Simulation summary

crystal	case	functional	C-N bond distance at the defect site [angstrom]
ferroelectric orthorhombic hafnium oxide	C_{O}–N_{O} pair, net charge +1, oxygen site of coordination number 4, defect symmetry C1	RPBE at r²SCAN's lattice	1.339